First-principles data

compound; space group; functional; remark; excess enthalpy over a mechanical mixture of Cmmm Sc₂InF₇ and Cmmm Lu₂InF₇ [meV/atom]
orthorhombic InScLuF₇; Immm; HSE06; doubtful: it includes the strain energy of another functional's geometry; 1.338